DFT results

bare W(110) surface, reaction C2H3O2* → C2H3O* + O* at a full inhibitor layer of acetic acid (bound by AcOH → C2H3O2* + ½ H2; 7.4 per nm²), supercell area of 1.48 nm² / r²SCAN+rVV10 (remark: this method missed its lab check on layers' densities and losses; the products may lie far above their lowest places) / ΔE_r (products adsorbed on the surface): 2.00 eV
the reaction SiF* + H* → HF* + Si* on Mo(321) / rev-vdW-DF2 (remark: not checked against measurements) / ΔE_r (each adsorbed species calculated separately): 1.41 eV
hydroxylated monoclinic HfO2(-111), with 2.3 terminal OH and 2.3 bridging OH per nm², reaction O-H* + SiH3(NSi2H6) → O-SiH3* + disilazane (first ligand exchange), 1.31 nm² cell / RPBE//r²SCAN+rVV10 (remark: not checked against measurements) / reaction energy at the most stable site found, from separated reactants to separated products: -0.03 eV
the reaction CH2CCHC* → CHCCHC* + H* on Al-terminated θ-CuAl2(001) / RPBE//rev-vdW-DF2 (remark: not checked against measurements; the surface itself rearranges) / ΔE_r (each adsorbed species calculated separately): 0.86 eV
Ir(PF3)_ads → Ir_ads + PF3_ads on iridium (111) / rev-vdW-DF2 (remark: this method puts whole depositions too far uphill) / ΔE_r (each adsorbed species calculated separately): -0.04 eV
reaction Ru(MeCp)2* + O* → Ru(MeCp)* + cyclo[C(CH3)(O)CHCHCHCH]* on Ru(0001) / rev-vdW-DF2 (remark: this method puts whole depositions too far uphill) / ΔE_r (each adsorbed species calculated separately): -0.83 eV
hydroxylated monoclinic ZrO2 (-111) surface with a bridging OH density of 4.5 nm⁻², reaction [C6H6N]* + Ru(tmm)(CO)3 → [C6H6N]Ru(tmm)(CO)2* + CO (Ru(tmm)(CO)3 = tricarbonyl(trimethylenemethane)ruthenium) at a full inhibitor layer of aniline (bound by aniline + OH* → C6H6N* + H2O; 2.3 per nm²), supercell area of 1.33 nm² / HSE06-D3(BJ)//r²SCAN+rVV10 (remark: not checked against measurements; the separated products may be too high) / reaction energy from the separated reactants to the separated products: 0.72 eV
surface reaction cyclo[CCCH2CCCHCHCH]* → CH2CCCHCHCHCC* over the Al/Ir-terminated (110) plane of IrAl / RPBE//rev-vdW-DF2 (remark: not checked against measurements) / ΔE_r (each adsorbed species calculated separately): 0.03 eV
bare Pt(111), reaction MoO2Cl2 → MoO2Cl* + Cl* at a full inhibitor layer of butanethiol (bound by BuSH → C4H9S* + ½ H2; 5.4 per nm²), 1.67 nm² cell / r²SCAN+rVV10 (remark: not checked against measurements) / reaction energy before product desorption, relative to the separated reactants: 0.61 eV
Si40O40N18C10H14 model of amorphous SiOCN with 11 at.% hydrogen, reaction Si-C + NH3 → Si-NH2 + H-C of one molecule with one Si-C bond, at one 1.89 Å bond picked for a low transition state, with the attacked Si bonded to 2 O, 1 N and 1 C, and the leaving C to 2 H and 2 Si at angles of 101°, 111° and 118° to the bond / PBE0-D3(BJ) on r²SCAN+rVV10 geometries (remark: the same calculation in r2SCAN+rVV10 missed its lab check on reaction energies; the glass is a bond-switching model) / product-state energy with the free molecule plus empty glass as the zero of energy (negative = more stable): -1.02 eV
BH2N(C(CH3)(NCH3))(CH3)* → BHN(C(CH3)(NCH3))(CH3)* + H* on the Ni(111) surface / optB88-vdW//rev-vdW-DF2 (remark: not checked against measurements) / ΔE_r (each adsorbed species calculated separately): -0.12 eV
borophosphosilicate glass with three B and two P to 14 Si (modelled as Si28B6P4O75), reaction P-O + NH3 → P-NH2 + H-O of one molecule with one P-O bond, at one 1.56 Å bond picked for a low transition state, with the attacked P bonded to 4 O, and the leaving O to 1 B and 1 P at an angle of 110° to the bond / r²SCAN on r²SCAN+rVV10 geometries (remark: the same calculation in r2SCAN+rVV10 missed its lab check on reaction energies; the glass is a bond-switching model; other bonds change too; includes a lasting rearrangement of the glass) / product-state energy with the free molecule plus empty glass as the zero of energy (negative = more stable): 0.09 eV
elementary step RhCl(CO)* → Rh(CO)* + Cl* on the Si-terminated (011) surface of MnP-type RhSi (axes b < a < c) / rev-vdW-DF2 (remark: this method puts whole depositions too far uphill) / ΔE_r (each adsorbed species calculated separately): -0.19 eV
hydrogenated amorphous silicon carbonitride (SiCN:H) with 39% H (modelled as Si36N22C28H54), reaction Si-CH3 + H2O → Si-OH + CH4 of one molecule with one Si-CH3 bond, lowest found in a search over such bonds / PBE0-D3(BJ) on r²SCAN+rVV10 geometries (remark: the same calculation in r2SCAN+rVV10 missed its lab check on reaction energies; the glass is a bond-switching model) / reaction energy (relative to the gas-phase molecule and pristine glass, by-product in the gas phase, negative if exothermic): -1.56 eV
amorphous WO3 with 4.1 OH per nm² (a model of tungsten's native oxide), reaction O-H* + Ru(dmbd)(CO)3 → O-Ru(CO)3(dmbd·H)* (Ru(dmbd)(CO)3 = tricarbonyl(2,3-dimethylbutadiene)ruthenium), 1.46 nm² cell / HSE06-D3(BJ)//r²SCAN+rVV10 (remark: not checked against measurements; one patch of a glass that a learned potential made) / reaction energy before product desorption, relative to the separated reactants: -0.85 eV
CH3CHCH2* dissociation to CH2CHCH2* + H* at the (111) surface of copper / RPBE//rev-vdW-DF2 (remark: not checked against measurements) / ΔE_r (each adsorbed species calculated separately): 0.54 eV
a-Si3N4 with an areal density of 4.3 per nm² for NH2 and 4.3 per nm² for NH, reaction [C4H8O]* + Mo(CO)6 → [C4H8O]Mo(CO)5* + CO at a full inhibitor layer of butanal (bound by butanal → C4H8O*; 0.9 per nm²), supercell area of 1.16 nm² / rev-vdW-DF2//r²SCAN+rVV10 (remark: not checked against measurements; its edge-sharing tetrahedra may be unusually reactive; one patch of a glass that a learned potential made; the separated products may be too high; the slab has a lower form) / reaction energy from the separated reactants to the separated products: 1.59 eV
reaction Rh(hfac)(CO)2* + O* → Rh(hfac)(CO)* + CO2* on Rh(111), hfac: hexafluoroacetylacetonate / r²SCAN+rVV10//rev-vdW-DF2 (remark: this method puts whole depositions too far uphill; the slab's lower magnetic state isn't used) / ΔE_r (each adsorbed species calculated separately): 1.32 eV
bond scission in SiBrI3* yielding SiBrI2* + I* on hexagonal MoSi2(10-11) terminated by Si atoms / r²SCAN+rVV10//rev-vdW-DF2 (remark: not checked against measurements; the surface itself rearranges) / ΔE_r (each adsorbed species calculated separately): -1.67 eV
the reaction Ti(C6H6)2* → Ti(C6H6)* + C6H6* on Si-terminated C54-TiSi2(111) precovered with 17.6 Si per nm², 1.82 nm² cell / optB88-vdW//rev-vdW-DF2 (remark: this method puts whole depositions too far uphill; the surface itself rearranges; the layer rearranges into a lower form than its reference; an adsorbed state may be short-lived; the layer is metastable) / ΔE_r (each adsorbed species calculated separately): -1.44 eV
the reaction NH2NH* → NHNH* + H* on N-terminated ε-TaN(10-11) / RPBE//rev-vdW-DF2 (remark: not checked against measurements) / ΔE_r (each adsorbed species calculated separately): -1.50 eV
the reaction cyclo[C(CC)CCHCHCH]* → CCHCHCHCCC* on Al/Ni-terminated NiAl(110) / RPBE//rev-vdW-DF2 (remark: not checked against measurements) / ΔE_r (each adsorbed species calculated separately): 0.66 eV
Mo native oxide, modeled as a-MoO3 with 4.1 OH/nm², reaction Hf(NMe2)4 → Hf(NMe2)3* + NMe2* (Hf(NMe2)4 = tetrakis(dimethylamido)hafnium) at a full inhibitor layer of acetic acid (bound by AcOH + OH* → C2H3O2* + H2O; 4.1 per nm²), supercell area of 1.46 nm² / HSE06-D3(BJ)//r²SCAN+rVV10 (remark: not checked against measurements; a structure isn't fully relaxed; one patch of a glass that a learned potential made; other bonds change too; the reference layer relaxed to a lower form) / reaction energy before product desorption, relative to the separated reactants: -0.84 eV
NH* → H* + N* on Al-terminated Al3Ti(110) / RPBE//rev-vdW-DF2 (remark: not checked against measurements) / ΔE_r (each adsorbed species calculated separately): 0.56 eV
carbon-doped oxide (SiCOH) with one CH3 for every three Si (amorphous Si30C10O55H30 model), reaction Si-CH3 + HCl → Si-Cl + CH4 of one molecule with one Si-CH3 bond, attack on Si bonded to 3 O and 1 C, cleaving one 1.84 Å bond to C that carries 3 H and 1 Si, at 111°, 111° and 111° to that bond, site chosen for low product energy / r²SCAN on r²SCAN+rVV10 geometries (remark: the same calculation in r2SCAN+rVV10 missed its lab check on reaction energies; the glass is a bond-switching model) / reaction energy (relative to the gas-phase molecule and pristine glass, by-product in the gas phase, negative if exothermic): -1.04 eV
surface reaction PF2* → PF* + F* on the Si-terminated IrSi(011) surface (axes b < a < c) / r²SCAN+rVV10//rev-vdW-DF2 (remark: not checked against measurements) / ΔE_r (each adsorbed species calculated separately): -0.95 eV
elementary step CCN* → CN* + C* on NbSi2(10-12) with Si termination / rev-vdW-DF2 (remark: not checked against measurements; the surface itself rearranges) / ΔE_r (each adsorbed species calculated separately): 0.63 eV
elementary step Mo(NH)(OH)Cl2* → Mo(NH)Cl2* + OH* on the Mo/N termination of β-Mo2N(001) / rev-vdW-DF2 (remark: this method puts whole depositions too far uphill; the program warned about an electronic state) / ΔE_r (each adsorbed species calculated separately): 0.80 eV
loss of one H atom from adsorbed CH3NH to the surface, forming CH3N* and H*, on Si-terminated TaSi2(10-12) / r²SCAN+rVV10//rev-vdW-DF2 (remark: not checked against measurements) / ΔE_r (each adsorbed species calculated separately): -0.17 eV
clean (100) surface of TiN, reaction [C2H3O2]* + Mo(PhEt)2 → [C2H3O2]Mo(PhEt)* + PhEt (Mo(PhEt)2 = bis(ethylbenzene)molybdenum) at a full inhibitor layer of acetic acid (bound by AcOH → C2H3O2* + ½ H2; 5.6 per nm²), supercell area of 1.78 nm² / optB88-vdW//r²SCAN+rVV10 (remark: not checked against measurements) / reaction energy before product desorption, relative to the separated reactants: 1.35 eV / reaction energy from the separated reactants to the separated products: 1.96 eV
the reaction PH2* → PH* + H* on Ru/Si-terminated CsCl-type RuSi(110) / optB88-vdW//rev-vdW-DF2 (remark: not checked against measurements) / ΔE_r (each adsorbed species calculated separately): 0.32 eV
methylated a-SiO2 slab modeling SiOCH, bearing 2.8 Si-CH3 groups and 1.4 OH groups per nm², reaction O-[C4H12NSi]* + Ta(NMe2)5 → O-Ta(NMe2)4* + [C4H12NSi]NMe2 (Ta(NMe2)5 = pentakis(dimethylamido)tantalum) at a full inhibitor layer of bis(dimethylamino)dimethylsilane (bound by SiMe2(NMe2)2 + H* → SiC4H12N* + C2H7N; 0.7 per nm²), supercell area of 1.45 nm² / r²SCAN+rVV10 (remark: not checked against measurements; one patch of a glass that a learned potential made; the slab may have a lower form) / reaction energy before product desorption, relative to the separated reactants: -0.47 eV / reaction energy from the separated reactants to the separated products: -0.31 eV